DFT results

Within DD-RSH-CAM, S on Si's site in Ga2SiS (I-42d) (remark: further charges may be stable) is found to have a transition level above valence band (+2/0) of 1.52 eV and a transition level below conduction band (+2/0) of 0.60 eV.
F on O's site next to F on O's site in wurtzite BeO (P63mc) was studied in HSE06, where its transition level above valence band (+2/0) equals 6.73 eV, its transition level below conduction band (+2/0) equals 2.85 eV, its transition level above valence band (0/-2) equals 8.22 eV and its transition level below conduction band (0/-2) equals 1.35 eV.